1. HCl-covered Si(111):H (one H atop each top-layer Si atom, 3.5 adsorbed HCl per nm²), removal of one surface atom as SiCl2(g), 1.15 nm² cell: RPBE//r2SCAN+rVV10 (remark: not checked against measurements; a rebuilt layer, which a real surface needn't reach; an upper bound) energy cost of removal at the easiest site found, with any ligands abstracted from the surface 1.15 eV